Computed values

1. F on O's site in amorphous In-Ga oxide (In:Ga = 1:1), at an O site originally bonded to Ga at 1.82 Å, In at 2.03 Å, Ga at 2.11 Å, Fermi level at the conduction band minimum, against ½F2 and ½O2: r2SCAN meta-GGA (remark: a learned potential made the glass; not checked against measurements; one site in one model; the ion has left its site, so it's more like an interstitial near a neutral vacancy; includes a lasting rearrangement of the glass) defect formation energy, q = -1 0.44 eV
2. gas-phase reaction Co(CO)2(NO)(PMe3) → Co(CO)(NO)(PMe3) + CO: a collision-limit estimate on r2SCAN-D4//PBE0-D3(BJ) (remark: not checked against measurements; the functionals disagree widely; the program warned about an electronic state) log10(k∞,max/s⁻¹) at 200 °C -4.6, log10(k∞,max/s⁻¹) at 300 °C -0.5, log10(k∞,max/s⁻¹) at 400 °C 2.4
3. bare, unpassivated (-111) surface of the monoclinic polymorph of HfO2, C atom (in C4H12NSi; bonded to 3 H and C; one of 3 alike) of reacted SiH2(NHtBu)2 (split into C4H12NSi (on Hf and O) and C4H10N (on Hf)), coverage 0.76 × 10¹⁴ cm⁻²: r2SCAN ΔSCF on r2SCAN+rVV10 geometries (remark: its lab check passed, but had no case like this; other products may be lower) C 1s core-electron binding energy (CEBE) from the adsorbate-free substrate's vacuum level on a scale anchored to one measured line 290.44 eV
4. inward diffusion of N at the Al-terminated RuAl(100) surface, the most weakly bound atom of an adsorbed layer of 9.8 N atoms/nm² (7 per cell), with the others left on the surface, from its most stable site on the surface to that up to 2.15 Å deep: BEEF-vdW + harmonic transition-state theory on rescaled rev-vdW-DF2 geometries and vibrations (remark: not checked against measurements) log₁₀(k/s⁻¹) at 200 °C -22.6, log₁₀(k/s⁻¹) at 300 °C -16.3, log₁₀(k/s⁻¹) at 400 °C -12.0
5. α-quartz SiO2 (P3221), N on O's site next to interstitial Na, charge +1, C1 symmetry, local vibrational mode: the highest of 2, an asymmetric Si-N-Si stretch, in a phonon gap: HSE06 at r2SCAN's lattice (remark: its lab check passed, but had no case like this) mode frequency (harmonic) 1031 cm-1
6. solid Al(C9H11F6N2O)(Me)2 (C9H11F6N2O has SMILES CN(C)CCN=C(C=C([O-])C(F)(F)F)C(F)(F)F), hypothetical molecular solid isotypic with the indium analogue, ordered approximant of a disordered crystal, P21/c, Z(primitive) = 4: PBE0-D4//rev-vdW-DF2 (remark: the same calculation in rev-vdW-DF2 missed its lab check on differences between like compounds) sublimation energy at 0 K without ZPE 89.9 kJ mol⁻¹, Δ_subH at 298 K 83.9 kJ mol⁻¹, ΔE_disp (D4 part of the static sublimation energy) 90.7 kJ mol⁻¹
7. amorphous Ga-Zn oxide (Ga:Zn = 1:1), O atom (bonded to 1 Ga and 2 Zn; 2.96 Å from the defect) at an O vacancy (charge 0; the missing O was bonded to 2 Ga and 2 Zn; nearest metals Zn at 1.7 Å, Ga at 1.8 Å, Ga at 1.8 Å, Zn at 2.6 Å and Zn at 3.1 Å): r2SCAN meta-GGA (remark: not checked against measurements; a learned potential made the glass; with the core hole its sign may differ) O 1s binding energy shift in the initial-state approximation, relative to the O mean in the pristine film -0.13 eV, initial-state ΔBE(O 1s) vs. the same atom without the defect 0.09 eV
8. amorphous InGaZnO4 of low density (5.53 g/cm³), In atom (neighbours O at 2.06, 2.10 and 2.16 Å; nearest metal In at 3.28 Å; 2.38 Å from the defect) with the most spin in its sphere at an O vacancy (charge +1; the missing O was bonded to 3 In and 1 Ga; nearest metals Ga at 2.2 Å, In at 2.3 Å, In at 2.4 Å, In at 2.8 Å and In at 3.0 Å): HSE06 on r2SCAN geometries (remark: a learned potential made the glass; this form is never the stable one in HSE06) site-projected s spin magnetisation (PAW sphere) 0.194 electrons, α minus β p-electron population in the atom's PAW sphere 0.103 electrons, d contribution to the atomic spin moment inside the PAW sphere -0.002 electrons
9. manganese replacing nickel at a Σ5 (310)[001] symmetrical tilt boundary in CsCl-structured NiAl, solute coverage of 1.29 nm⁻²: DFT (PBEsol) (remark: not checked against measurements) segregation energy from the same sort of site in bulk NiAl (negative if bound) at the most stable site -0.43 eV
10. α-quartz GeO2 (P3121), F on O's site, charge 0, spin 1/2, about C1 symmetry, nucleus: O with 2 Ge at 1.73 to 1.76 Å, 3.42 Å from the atom with the most spin: r2SCAN on HSE06 geometries (remark: this charge is never the stable one) eQV_zz/h at the ¹⁷O nucleus -7.45 MHz, atomic spin population (Voronoi partitioning) 0.013 electrons
11. β-Ga2O3, H–F complex (H_i–F_O), charge 0, at a 3-fold site of O, C1 symmetry, atom: the defect's F, with 3 Ga and 1 H as neighbours: r2SCAN meta-GGA largest wavenumber from the one-atom partial Hessian (rest of the lattice frozen) 456 cm-1, second-highest vibrational wavenumber from the single-atom partial Hessian (all other atoms frozen) 288 cm-1, Einstein wavenumber along the softest principal axis (all other atoms fixed) 214 cm-1
12. Si, B interstitial (B_i), +1 charge state, 1 × 10²⁰ defects per cm³, excluding phonon scattering by free carriers: HSE06 (partly with r2SCAN force constants) + T-matrix and Boltzmann transport (remark: the same calculation in r2SCAN missed its lab check on dopants that give free carriers; from a small supercell, whose images affect the defect strongly) phonon thermal conductivity at room temperature with mean free paths limited to 20 nm by boundary scattering 13.8 W/m-K, phonon thermal conductivity at room temperature with mean free paths limited to 100 nm by boundary scattering 28.3 W/m-K, phonon thermal conductivity at room temperature with mean free paths limited to 1000 nm by boundary scattering 54.9 W/m-K